Simulation summary

compound & symmetry & case & theory & remark & result \\
\hline
Zn$_3$Te$_2$Se & Cc & electron carriers & r2SCAN + SOC & - & Seebeck coefficient at 600 K (doping 1e+18 per cm³) -314 μV/K; Seebeck coefficient at 600 K (doping 1e+19 per cm³) -139 μV/K; Seebeck coefficient at 600 K (doping 1e+20 per cm³) -62 μV/K \\
Sr5Bi2Te2S6 & P-3m1 & holes & HSE06 + SOC & - & Seebeck coefficient at 600 K (doping 1e+18 per cm³) 445 μV/K; Seebeck coefficient at 600 K (doping 1e+19 per cm³) 260 μV/K; Seebeck coefficient at 600 K (doping 1e+20 per cm³) 90 μV/K \\
RbLuS2 & R-3m & electrons & HSE06 + SOC & - & Seebeck coefficient at 600 K (doping 1e+18 per cm³) -611 μV/K; Seebeck coefficient at 600 K (doping 1e+19 per cm³) -414 μV/K; Seebeck coefficient at 600 K (doping 1e+20 per cm³) -222 μV/K; Seebeck coefficient at 600 K (doping 1e+21 per cm³) -75 μV/K \\
titanium pyroarsenate (TiAs$_2$O$_7$) & C2/c & holes & r2SCAN + SOC & - & Seebeck coefficient at 600 K (doping 1e+18 per cm³) 762 μV/K; Seebeck coefficient at 600 K (doping 1e+19 per cm³) 564 μV/K; Seebeck coefficient at 600 K (doping 1e+20 per cm³) 366 μV/K; Seebeck coefficient at 600 K (doping 1e+21 per cm³) 173 μV/K \\
spinel Y2MgS4 & Fd-3m & electrons & HSE06 + SOC & - & Seebeck coefficient at 600 K (doping 1e+18 per cm³) -477 μV/K; Seebeck coefficient at 600 K (doping 1e+19 per cm³) -282 μV/K; Seebeck coefficient at 600 K (doping 1e+20 per cm³) -115 μV/K \\
Ba$_3$Bi$_2$O$_6$ & P-1 & holes & r2SCAN + SOC & The holes are so heavy that they may hop rather than move in bands, which the calculation assumes & Seebeck coefficient at 600 K (doping 1e+18 per cm³) 716 μV/K; Seebeck coefficient at 600 K (doping 1e+19 per cm³) 518 μV/K; Seebeck coefficient at 600 K (doping 1e+20 per cm³) 319 μV/K; Seebeck coefficient at 600 K (doping 1e+21 per cm³) 123 μV/K \\
YAgP2S6 & P-31c & holes & HSE06 + SOC & - & Seebeck coefficient at 600 K (doping 1e+18 per cm³) 776 μV/K; Seebeck coefficient at 600 K (doping 1e+19 per cm³) 578 μV/K; Seebeck coefficient at 600 K (doping 1e+20 per cm³) 380 μV/K; Seebeck coefficient at 600 K (doping 1e+21 per cm³) 185 μV/K \\
Ca$_2$PdF$_6$ & Cmce & electron carriers & HSE06 + SOC & The electrons are so heavy that they may hop rather than move in bands, which the calculation assumes & Seebeck coefficient at 600 K (doping 1e+18 per cm³) -838 μV/K; Seebeck coefficient at 600 K (doping 1e+19 per cm³) -640 μV/K; Seebeck coefficient at 600 K (doping 1e+20 per cm³) -441 μV/K; Seebeck coefficient at 600 K (doping 1e+21 per cm³) -238 μV/K \\